DFT results

crystal & symmetry & case & functional & remark & result \\
\hline
Hf2Zr2C3 & #2 & - & MACE-MPA-0 (machine-learned potential) & - & lowest optical phonon at the zone centre (negative if imaginary) 123.2 cm⁻¹ \\
ErAgTe2 & P-421m & (001) surface, 9.4 Å film & PBEsol+U & - & net moment 0.7 μB/atom \\
La3In2Ga(10-10) surface & #164 & 9.4 Å thick film & r2SCAN+SOC & - & density of states within about 0.2 eV of the Fermi level 0.526 states/eV per atom \\
3C-SiC & #216 & iron substituting for silicon (Fe_Si), 1 out of 27 & PBEsol & - & calculated gap between filled and empty levels 0.044 eV \\
VRh5 & Cmmm & - & PBEsol & - & lowest optical phonon at the zone centre (negative if imaginary) 146.1 cm⁻¹ \\
Ag3AsO4 & P-43n & Co substituting for As, 1 in 4 & BEEF-vdW & - & density of states within about 0.4 eV of the Fermi level 0.396 states/eV per atom; spin polarisation near the Fermi level 15.50 %; net spin moment of the cell 1.012 μB; largest spin moment on one atom 0.801 μB \\
Rb2TeO2F4 & #87 & - & HSE06 & - & calculated widest gap near the Fermi level 5.338 eV; calculated gap between filled and empty levels 5.338 eV \\
CsC2N5(0 0 1) surface & #15 & 15.0 Å thick film & r2SCAN & - & mean distance to the nearest neighbour 1.526 Å; distance between the film's outermost nuclei 12.30 Å; shortest distance between two atoms 1.156 Å \\
AlVO4 & Cmcm & - & MACE-MPA-0 (machine-learned potential) & - & bulk modulus 105 GPa \\
Hf3Zr2S4Se6 & #8 & ultrathin sheet, 2L & rVV10 & - & cleavage energy 0.4 J/m2 \\
Mn2CoPtNi8 & #10 & - & PBEsol & - & density of states within about 0.4 eV of the Fermi level 1.385 states/eV per atom; spin polarisation near the Fermi level -10.33 %; largest spin moment on one atom 2.973 μB \\
NaCrF6(0 0 1) surface & #225 & 12.2 Å thick film & r2SCAN+rVV10 & doubtful: the reference from which the result counts may be unsound & surface energy 0.0 J/m2 \\
Ga3PAs2 & #20 & neutral arsenic on the gallium site (As_Ga) (next to 2 As and 2 P), 24-atom host supercell & r2SCAN & - & mean outward shift of the defect site's first shell of neighbours 0.132 Å; largest shift of a host atom 0.233 Å \\
BeSiSb2 & #122 & - & HSE06 & - & calculated smallest direct gap 1.387 eV; hole mass (harmonic mean over directions) 0.179 m_e \\
La3Cu2Al3 & P21/m & Zn substituting for Al (9-fold site), 1 in 12 & r2SCAN & - & lattice constant a 4.643 Å; lattice constant b 15.23 Å; lattice constant c 5.686 Å; mean distance from the doped site to its 2 nearest neighbours 2.571 Å; change in volume per atom -0.252 % \\
In4TeSe2S & #6 & lead substituting for indium (Pb_In) (site 4 of 8), 1 out of 16 & r2SCAN+rVV10 & doubtful: the moment doesn't fit the electron count, so bands are partly filled on this k-mesh & net spin moment of the cell 0.556 μB; largest spin moment on one atom 0.071 μB \\